Calculated properties

We ran DFT (r2SCAN) on rhombohedral NiPd4 [R-3m, no. 166] (without spin polarization) and found that its lattice parameter along the a axis is 2.745 Å, its theoretical density is 11.35 g/cm3 and its average nearest-neighbor distance is 2.627 Å.

When orthorhombic MoSi3C4 [Pmm2, no. 25] (Pm atomic arrangement) is calculated with DFT (r2SCAN), the lattice parameter along the a axis is 3.052 Å, the b lattice parameter is 6.365 Å, the unit-cell edge length c is 4.532 Å, the theoretical density is 4.305 g/cm3 and the average nearest-neighbor distance is 1.895 Å.

When hexagonal Ag3Cu3La2Sr [P-62m, no. 189] is calculated with DFT (r2SCAN), the lattice parameter along the a axis is 7.850 Å, the unit-cell edge length c is 3.928 Å, the theoretical density is 6.968 g/cm3, the average nearest-neighbor distance is 2.811 Å, the smallest first-neighbour distance of lanthanum is 3.252 Å and the maximum first-shell bond length around lanthanum is 3.281 Å.

When monoclinic Au3Ag2MgCa [C2, no. 5] is calculated with DFT (r2SCAN), the lattice parameter along the a axis is 5.391 Å, the b lattice parameter is 10.08 Å, the unit-cell edge length c is 5.632 Å, the theoretical density is 10.59 g/cm3, the average nearest-neighbor distance is 2.807 Å and the lattice parameter β (conventional cell) is 116.8 deg.